Computed values

We ran DFT (r2SCAN) on an In atom (bonded to 5 O at 2.02 to 2.23 Å) in amorphous phase of InGaZnO₄ (270 K/ps quench) (defect-free, quenched sample 4) (remark: such values missed their lab check, which had only other elements; a learned potential made the glass; the sign means little, as η is near 1) and found that its quadrupole coupling constant C_Q of ¹¹⁵In is -197 MHz and its asymmetry parameter of the nuclear quadrupole interaction is 0.97.